Calculated properties

hexafluoroacetylacetone (enol) adsorbed on fluorinated monoclinic HfO2(001), with 7.6 bridging F per nm² (coverage 0.95 per nm², intact) was studied in r2SCAN+rVV10 (remark: one of several forms of this termination; the surface is metastable, as it has a lower form; at best metastable, as a reacted form is lower in r2SCAN+rVV10), where its shortest bond from adsorbate F to surface Hf equals 2.41 Å, its shortest bond from adsorbate O to surface Hf equals 2.06 Å, its shortest bond from adsorbate C to surface O equals 1.45 Å, its largest change in C-C bond length on adsorption equals 0.129 Å, its largest change in C-O bond length on adsorption equals 0.083 Å and its largest change in C-F bond length on adsorption equals 0.079 Å.